First-principles data

| formula | case | functional | remark | energy difference from the polar Pca2_1 phase, E − E(Pca2_1) [meV per formula unit] |
|---|---|---|---|---|
| Zr-doped orthorhombic Pbcn HfO2 with 50% of cation sites doped | stress-free, one quasi-random Hf16Zr16O64 cell | r²SCAN | not checked against measurements | 47.0 |
| ZrO2 in the tetragonal P42/nmc structure with Ni replacing 3.12% of the cations, charge-balanced by vacancies on 1.56% of the O sites | stress-free, one quasi-random Zr31NiO63 cell | r²SCAN | the same calculation in r2SCAN+rVV10 missed its lab check | 23.0 |
| tetragonal (P42/nmc) Hf0.5Zr0.5O2 with Ge on 6.25% of the cation sites | stress-free, one quasi-random Hf15Zr15Ge2O64 cell | r2SCAN+rVV10 | this method missed its lab check | 2.6 |
| P21/c monoclinic phase of HfO2 with La dopants on 12.5% of cation sites and Ta co-dopants on 12.5% | stress-free, one quasi-random Hf24La4Ta4O64 cell | LDA | not checked against measurements; the polar phase is strongly distorted | -2.4 |